First-principles data

With transition-state theory on r²SCAN+rVV10 (no better than guessing on published processes), we obtain for the initial uptake of tricarbonyl(trimethylenemethane)ruthenium after the inhibitor butylphosphonic acid (100 Pa; a full layer wherever it stays) on pristine TiN(100) against an amorphous SiO2 surface carrying 4.1 OH groups per nm² (precursor partial pressure 10 Pa) (remark: this method missed its lab check on sticking probabilities; first steps on ideal surfaces, not a film's selectivity; one patch of a glass that a learned potential made; the reference surface relaxed to a lower form; the slab has a lower form; this approach missed its lab check on selectivity; uptake on SiO2 may be too high; uptake on TiN(100) may be too low) a log10 of the uptake rate on TiN(100) over that on SiO2 (150 °C) of -92.0, a log10 of the uptake rate on TiN(100) over that on SiO2 (250 °C) of -74.6 and a log10 of the uptake rate on TiN(100) over that on SiO2 (350 °C) of -62.7.